DFT results

r²SCAN+rVV10 run on tetragonal Al1 La2 N1 Sr1 in P4/mmm, tetragonal (remark: metallic, and in good metals electrons carry most of the heat) finished: bulk over shear modulus = 1.51, longitudinal sound speed = 4.80 km/s, transverse sound speed = 2.85 km/s, mean sound speed = 3.15 km/s, Debye temperature = 313 K, minimum lattice thermal conductivity = 0.65 W/(m K)
DFT (r2SCAN) run on orthorhombic Cu2 Sn7 Sr3 in Cmmm, orthorhombic finished: shear modulus = 26.8 GPa, Young's modulus = 68.3 GPa, Poisson ratio = 0.28, density = 6.36 g/cm³, hydrostatic bulk modulus = 50.4 GPa, universal anisotropy index = 0.16
r²SCAN+U+rVV10 run on monoclinic Br6 Cs1 Mn2 in C2/m, monoclinic finished: site moments (Mn) = 4.32 μB
r²SCAN+rVV10 run on C11H15N3O6S in P21 finished: energy above hull = 230 meV/atom, cohesive energy = 4.67 eV/atom, density = 1.65 g/cm³
DFT (r2SCAN) run on hexagonal Ba3 C3 N3 Ni1 in P63/m, hexagonal finished: reflectance (450 nm) = 24 %, reflectance (550 nm) = 37 %, reflectance (633 nm) = 38 %, reflectance (650 nm) = 39 %
DFT (r2SCAN) run on Ba3GaAlSn2 in Imm2 finished: shear modulus = 22.3 GPa, Young's modulus = 54.7 GPa, Poisson ratio = 0.23, density = 4.98 g/cm³, hydrostatic bulk modulus = 33.5 GPa, universal anisotropy index = 0.32
DFT (r2SCAN) run on Ca3Ga2 in C2/c finished: electrons per atom (filled shells, Ga 4s) = 1.5, band centre from the Fermi level (filled shells, Ga 4s) = -5.87 eV, electrons per atom (filled shells, Ga 4p) = 3.2, band centre from the Fermi level (filled shells, Ga 4p) = -1.38 eV
DFT (r2SCAN) run on rhombohedral Ag2 In1 La4 Rh1 in R-3m, rhombohedral finished: shear modulus = 7.7 GPa, Young's modulus = 22.1 GPa, Poisson ratio = 0.44, density = 7.58 g/cm³, hydrostatic bulk modulus = 60.0 GPa, universal anisotropy index = 49
DFT (r2SCAN) run on Hf5TaRu6 in Immm finished: permittivity at 633 nm (ε1) = 9.6, permittivity at 633 nm (ε2) = 23
DFT (r2SCAN) run on BaSrCa2In4 in R-3m finished: resistivity times mean free path along worst axis = 20.1 ×10⁻¹⁶ Ω m²
DFT (r2SCAN) run on RbPt3 in Pmmn finished: states at Fermi level with spin-orbit coupling = 0.73 per eV per atom, cohesive energy with spin-orbit coupling = 4.19 eV/atom
r²SCAN+rVV10 run on SrGeS3 in C2/m finished: volume = 24.0 Å³ per atom
DFT (r2SCAN) run on RbNp(SO4)2 in P21/c finished: electron density of states mass = 16 m_e, effective density of conduction states at 300 K = 1.6e+21 per cm³, distance to the next conduction band of its spin = 0.00 eV, distance to the conduction bottom of the other spin = 0.82 eV, hole density of states mass = 27 m_e, effective density of valence states at 300 K = 3.5e+21 per cm³
DFT (r2SCAN) run on monoclinic Ir4 Si3 Sn1 in Pm, monoclinic, 193Ir Mössbauer parameters finished: mean isomer shift against Ir metal = -0.31 mm/s
hybrid DFT (HSE06) run on monoclinic K2 Pa1 Te4 Tl1 in P2/m, monoclinic finished: calculated band gap = 1.15 eV
r²SCAN shifted to the HSE06 gap run on KSmP2S7 in P21/c finished: refractive index at long wavelengths = 2.21, electronic permittivity = 4.89, refractive index at 589 nm = 2.30, birefringence at long wavelengths = 0.104, birefringence at 589 nm = 0.132, Abbe number = 18
DFT (r2SCAN) run on Hf3IrCu2 in P-3m1 finished: field gradient Vzz (Cu) = 0.59 ×10²¹ V/m², field gradient's asymmetry (Cu) = 0.00, quadrupole coupling size (Cu) = 3.13 MHz, highest NQR line (Cu) = 1.57 MHz
DFT (r2SCAN) run on tetragonal Ga1 O6 Sb1 Ti1 in P42nm, tetragonal finished: nearest neighbours (Ti–O) = 1.94 Å, nearest neighbours (Ga–O) = 1.98 Å, nearest neighbours (Sb–O) = 1.98 Å
r²SCAN+U run on orthorhombic Ag2 Cl6 Pu1 in Pnnm, orthorhombic finished: magnetic moment = 0.44 μB per atom
DFT (r2SCAN) run on orthorhombic Al2 O5 Sn1 in Cmcm, orthorhombic finished: field gradient Vzz (Al) = 1.14 ×10²¹ V/m², field gradient's asymmetry (Al) = 0.28, quadrupole coupling size (Al) = 4.03 MHz, highest NQR line (Al) = 1.19 MHz, field gradient Vzz (Sn) = 3.46 ×10²¹ V/m², field gradient's asymmetry (Sn) = 0.60
r²SCAN+rVV10 run on trigonal Br6 K1 Mg1 Tl1 in P-31c, trigonal finished: calculated least direct gap with spin-orbit coupling = 1.99 eV
r²SCAN+rVV10 run on monoclinic C3H2AgN3O2 in P21/c, monoclinic finished: nearest neighbours (N–H) = 1.02 Å, nearest neighbours (C–N) = 1.16 Å, nearest neighbours (C–O) = 1.25 Å, nearest neighbours (O–N) = 1.29 Å, nearest neighbours (Ag–N) = 2.30 Å
DFT (r2SCAN) run on orthorhombic Ca1 Mg2 N4 Tc1 in Pmn21, orthorhombic finished: magnetic moment = 0.00 μB per atom
DFT (r2SCAN) run on orthorhombic Ir1 La1 Sn1 in Pnma, orthorhombic finished: states at Fermi level with spin-orbit coupling = 0.56 per eV per atom
DFT (r2SCAN) run on tetragonal Al2 Ca1 Ga1 Pt1 in I4mm, tetragonal finished: colour CIELAB (L*) = 83, colour CIELAB (a*) = 1, colour CIELAB (b*) = 7, colour CIELAB (C*) = 7
DFT (r2SCAN) run on tetragonal Mo7 V1 in P4/mmm, tetragonal finished: plasma frequency = 7.04 eV, rms Fermi velocity = 7.58 ×10⁵ m/s, resistivity times mean free path = 8.19 ×10⁻¹⁶ Ω m², lowest plasma frequency = 6.94 eV, highest plasma frequency = 7.09 eV, resistivity times mean free path along best axis = 8.08 ×10⁻¹⁶ Ω m²
DFT (r2SCAN) run on Sc6ZrIn in P4/mmm finished: log moment slope with log volume = 2.78, hydrostatic bulk modulus = 63.0 GPa
DFT (r2SCAN) run on hexagonal Ge3 Ti5 in P63/mcm, hexagonal finished: interband ε2 (0.5 eV) = 49, interband ε2 (0.75 eV) = 34, interband ε2 (1 eV) = 27, interband ε2 (1.25 eV) = 26, interband ε2 (1.5 eV) = 28, interband ε2 (2 eV) = 23
DFT (r2SCAN) run on tetragonal Cu1 Pd12 Sn3 in P4/mmm, tetragonal finished: mean Bader basin volume (Pd) = 16.0 Å³, mean Bader basin volume (Cu) = 11.6 Å³, mean Bader basin volume (Sn) = 15.4 Å³
DFT (r2SCAN) run on tetragonal Ag2 Ru1 Y3 in P4/mmm, tetragonal finished: permittivity at 633 nm (ε1) = -2.5, permittivity at 633 nm (ε2) = 13
DFT (r2SCAN) run on tetragonal Ca1 Eu1 Pb2 in P4/mmm, tetragonal finished: sizes of spin moments (with spin-orbit coupling, Eu) = 6.90 μB
r²SCAN shifted to the HSE06 gap run on Mn2ZrSe4 in P4122 finished: refractive index at long wavelengths = 2.93, electronic permittivity = 8.58, refractive index at 589 nm = 3.44, birefringence at long wavelengths = 0.015, birefringence at 589 nm = 0.093, onset of direct absorption at 1 per μm = 1.64 eV